[r2SCAN+SOC] ordered Ta₀.₈Nb₀.₂N [P-6m2, #187], neutral missing N atom (site 3 of 3), 40-atom cell, from the pure elements (remark: doubtful: it includes the strain energy of another functional's geometry): energy of formation = 5.16 eV
[hybrid DFT (HSE06)] chalcopyrite AlCuTe₂, (110)-oriented surface, 8.5 Å film: computed minimum direct energy gap = 2.000 eV; vs lab value: bulk AlCuTe2 (chalcopyrite, I-42d): band gap = 2.06 eV (300 K)